DFT results

Q: What does HSE06 on r2SCAN+rVV10 geometries give for an isolated slab with 3 metal-atom layers built from bulk ferroelectric Pca21 HfO2 in the (111) orientation (bulk polarization along c, pristine surfaces) (remark: not checked against measurements)?
A: The relative energy of the parent bulk polymorph, referenced to bulk monoclinic P21/c is 72.4 meV per cation and the vacuum level step across the film (positive-polarization side minus negative-polarization side) is -1.26 eV.